Compound, Case, Theory, Remark, Net Cu growth per cycle (200 °C) [atoms/nm²], Net Cu growth per cycle (300 °C) [atoms/nm²], Net Cu growth per cycle (400 °C) [atoms/nm²]
thermal ALD of Cu on the Cu(111) surface from alternating pulses of [CuCl]3 and H2, "doses: 10 Pa for 2 s then 100 Pa for 10 s, with 5 s purges", a mean-field microkinetic model on rev-vdW-DF2 (worse than guessing on published processes), "this model missed its lab check; growth may be false or begin too cold, as the functionals may put it too far downhill; self-limited growth", 1.6, 7.2, 7.4